DFT results

| Compound | Space group | System | Functional | Remark | Engineering shear strain at the peak stress [%] |
|---|---|---|---|---|---|
| copper (Cu) | #225 | pure shear stress on the (111) plane in the [1-10] direction | RPBE | not checked against measurements | 12.2 |
| titanium dioxide (TiO<sub>2</sub>) | #141 | anatase structure, shear on the (001) plane along [010], all other stress components relaxed | RPBE | not checked against measurements; in r2SCAN an instability sets in before the peak | 19.2 |
| tin dioxide (SnO<sub>2</sub>) | #136 | rutile-type, [001] shear of (110) planes, otherwise stress-free | RPBE | not checked against measurements | 28 |
| Cu<sub>6</sub>Sn<sub>5</sub> | #15 | η′-phase structure, axes b < c < a, β = 98°, in shear on (110) along [-110], other stresses relaxed | DFT-r2SCAN | not checked against measurements; earlier instabilities weren't tested | 19.2 |
| titanium aluminide (TiAl) | #123 | L1_0, shear on (001) along [100] with the remaining stress components relaxed to zero | DFT-PBEsol | not checked against measurements; in r2SCAN an instability sets in before the peak | 21 |
| titanium nitride (TiN) | #225 | pure shear stress on the (111) plane in the [1-10] direction | DFT-PBEsol | not checked against measurements; in r2SCAN an instability sets in before the peak | 24.5 |
| ZrO2 | P21/c | baddeleyite structure, axes a < b < c, β = 99°, in shear on (110) along [00-1], other stresses relaxed | DFT-PBEsol | not checked against measurements | 11.2 |
| gallium antimonide (GaSb) | #216 | pure shear stress on the (111) plane in the [-1-12] direction | DFT-r2SCAN | not checked against measurements | 26.8 |
| Co | P63/mmc | in shear on (11-22) along [11-2-3], other stresses relaxed | DFT-PBEsol | not checked against measurements; the functionals may not fail in the same way | 11.2 |
| ruthenium monosilicide (RuSi) | #221 | pure shear stress on the (112) plane in the [-1-11] direction | DFT-r2SCAN | not checked against measurements; in r2SCAN an instability sets in before the peak | 21 |
| vanadium aluminum carbide (V<sub>2</sub>AlC) | #194 | MAX phase, (0001)[2-1-10] shear, other stresses relaxed | DFT-PBEsol | not checked against measurements | 14 |
| niobium trialuminide (NbAl<sub>3</sub>) | #139 | D0₂₂, (110)[1-10] shear, other stress components relaxed | DFT-PBEsol | not checked against measurements; in r2SCAN an instability sets in before the peak | 19 |
| Rh2Si | Pnma | Co2Si-type structure, axes b < a < c, in shear on (010) along [100], other stresses relaxed | DFT-r2SCAN | not checked against measurements | 14 |
| titanium disilicide (TiSi<sub>2</sub>) | #180 | C40-type structure, fully relaxed shear deformation in the (0001)[01-10] system | RPBE | not checked against measurements | 24 |